First-principles data

* S2 Se6 Sn3 Ta1 [P2/m]: r2SCAN+D3(BJ) near-Fermi-level density of states (DOS, window half-width ≈ 0.4 eV) 0.189 states/eV per atom
* A15 Nb3Pt, Pb substituting for Nb (Pb_Nb), 1 in 24: PBEsol near-Fermi-level density of states (DOS, window half-width ≈ 0.4 eV) 0.979 states/eV per atom
* Nb4Ru5Zn [P4/mmm], neutral Nb-on-Ru antisite (next to 8 Nb and 6 Ru), 40-atom cell: vdW-DF-cx near-Fermi-level density of states (DOS, window half-width ≈ 0.4 eV) 0.864 states/eV per atom
* C2 Fe1 Mg1 O6 [R-3]: PBEsol near-Fermi-level density of states (DOS, window half-width ≈ 0.4 eV) 0.350 states/eV per atom, spin polarisation near the Fermi level -100 %, largest atomic spin magnetic moment 3.490 μB
* Zr3TiAu4In8 [I4/mmm]: SOGGA near-Fermi-level density of states (DOS, window half-width ≈ 0.4 eV) 0.440 states/eV per atom, mixing enthalpy with respect to P4/mmm TiAuIn2 and P4/mmm ZrAuIn2 4.231 meV/atom
* Al10 Mo1 Ni1 [R-3], Pd substituting for Ni (Pd_Ni), 1 in 4: PBEsol near-Fermi-level density of states (DOS, window half-width ≈ 0.4 eV) 0.495 states/eV per atom
* Hf7TiZn2Ge2C4 [Cm], close pair: HSE06 near-Fermi-level density of states (DOS, window half-width ≈ 0.4 eV) 0.317 states/eV per atom
* Ni2 Rh1 Ta1 [Amm2], neutral Ni monovacancy (V_Ni) (site 2 of 3), 32-atom cell: r²SCAN near-Fermi-level density of states (DOS, window half-width ≈ 0.4 eV) 0.459 states/eV per atom
* Cu1 In2 Ni2 [P-3m1], Mn substituting for Cu (Mn_Cu), 1 in 6: PBEsol near-Fermi-level density of states (DOS, window half-width ≈ 0.4 eV) 0.558 states/eV per atom, spin polarisation near the Fermi level 1.01 %, total spin magnetic moment of the cell 3.987 μB, largest atomic spin magnetic moment 3.496 μB
* HfTi4C5 [I4/m], Sc substituting for Ti, 1 in 12: r²SCAN near-Fermi-level density of states (DOS, window half-width ≈ 0.4 eV) 0.156 states/eV per atom
* alpha-Ta2C [P-3m1], In substituting for Ta (In_Ta), 1 in 18: PBEsol near-Fermi-level density of states (DOS, window half-width ≈ 0.4 eV) 0.319 states/eV per atom
* Ga1 Pd1 Ru1 Zr1 [I-4m2]: HSE12 near-Fermi-level density of states (DOS, window half-width ≈ 0.4 eV) 0.219 states/eV per atom
* L21 MnCo2Al: PBEsol (remark: doubtful: two programs disagree under PBEsol) near-Fermi-level density of states (DOS, window half-width ≈ 0.4 eV) 0.710 states/eV per atom
* Co2 Fe2 Ni1 Pt1 [P3m1], neutral antisite Ni on the Co sublattice (Ni_Co) (11-fold site), 36-atom cell: HSE06 near-Fermi-level density of states (DOS, window half-width ≈ 0.4 eV) 0.343 states/eV per atom, spin polarisation near the Fermi level -33.61 %, total spin magnetic moment of the cell 67.23 μB, largest atomic spin magnetic moment 3.452 μB
* Pt5 Sr1 [P6/mmm], neutral Pt monovacancy (V_Pt) (8-fold site), 36-atom cell: r²SCAN near-Fermi-level density of states (DOS, window half-width ≈ 0.4 eV) 0.678 states/eV per atom
* Cu1 Sc3 Si2 Zn3 [P31m], neutral Sc monovacancy (V_Sc), 27-atom cell: PBEsol near-Fermi-level density of states (DOS, window half-width ≈ 0.4 eV) 0.379 states/eV per atom
* B1 Ni1 Rh2 Sc1 [P4/mmm], Co substituting for Rh (Co_Rh), 1 in 12: HSE12 near-Fermi-level density of states (DOS, window half-width ≈ 0.4 eV) 0.052 states/eV per atom
* Ta3WCr8 [P3m1], V substituting for Cr (site 2 of 4), 1 in 24: mBEEF near-Fermi-level density of states (DOS, window half-width ≈ 0.4 eV) 1.053 states/eV per atom
* Co1 Fe2 N1 Sn1 [P4/mmm], neutral antisite Co on the Sn sublattice (Co_Sn), 30-atom cell: PBEsol near-Fermi-level density of states (DOS, window half-width ≈ 0.4 eV) 0.857 states/eV per atom, spin polarisation near the Fermi level -24.52 %, total spin magnetic moment of the cell 25.77 μB, largest atomic spin magnetic moment 1.956 μB
* HfTa2NbC4 [Pmm2], neutral Hf vacancy, 32-atom cell: PBEsol near-Fermi-level density of states (DOS, window half-width ≈ 0.4 eV) 0.280 states/eV per atom
* Al2 Pt1 Sr1 [R-3m]: PBEsol near-Fermi-level density of states (DOS, window half-width ≈ 0.4 eV) 0.606 states/eV per atom
* B1 Ba1 P1 Ru2 [I4mm], neutral Ba monovacancy (V_Ba), 25-atom cell: r2SCAN+SOC (remark: doubtful: the average over energy may be far from the value at the Fermi level itself, and can even change the other way) near-Fermi-level density of states (DOS, window half-width ≈ 0.4 eV) 0.391 states/eV per atom
* Te4 Ti1 Zr1 [P2/m]: r2SCAN+rVV10+SOC near-Fermi-level density of states (DOS, window half-width ≈ 0.4 eV) 0.404 states/eV per atom
* L11 PtCu [R-3m], Sn substituting for Pt (Sn_Pt), 12.5% Sn: PBEsol near-Fermi-level density of states (DOS, window half-width ≈ 0.4 eV) 0.388 states/eV per atom
* Ga1 Hf2 Mn3 [R-3m], neutral antisite Hf on the Mn sublattice (Hf_Mn), 24-atom cell: HSEsol near-Fermi-level density of states (DOS, window half-width ≈ 0.4 eV) 0.508 states/eV per atom
* Hf1 P2 Sr1 [R3m], Te substituting for P (Te_P) (6-fold site), 1 in 14: r2SCAN+SOC near-Fermi-level density of states (DOS, window half-width ≈ 0.4 eV) 0.190 states/eV per atom
* rhombohedral CaC6: MS-B86bl near-Fermi-level density of states (DOS, window half-width ≈ 0.4 eV) 0.189 states/eV per atom
* Sc7 Te1 [Cmcm]: GAM near-Fermi-level density of states (DOS, window half-width ≈ 0.4 eV) 1.300 states/eV per atom
* Al2 P1 Ti6 [P-62m], neutral Ti monovacancy (V_Ti) (14-fold site), 54-atom cell: HSE06 near-Fermi-level density of states (DOS, window half-width ≈ 0.4 eV) 0.582 states/eV per atom
* Ge1 Pd1 Pt1 [P4/nmm]: LDA near-Fermi-level density of states (DOS, window half-width ≈ 0.4 eV) 0.186 states/eV per atom
* Al2 Cu9 Sc1 [C2/m], neutral antisite Al on the Cu sublattice (Al_Cu) (7-fold site), 36-atom cell: LDA near-Fermi-level density of states (DOS, window half-width ≈ 0.4 eV) 0.443 states/eV per atom
* Ca3 S8 Sc3 Zn1 [R-3m], P substituting for S (P_S) (6-fold site), 1 in 16: r2SCAN+SOC near-Fermi-level density of states (DOS, window half-width ≈ 0.4 eV) 0.167 states/eV per atom